First-principles data

crystal, symmetry, functional, mixing energy relative to TiPtGe and TiNiGe in the F-43m structure [meV per atom]
Ge2NiPtTi2, P-4m2, MS0, 22.64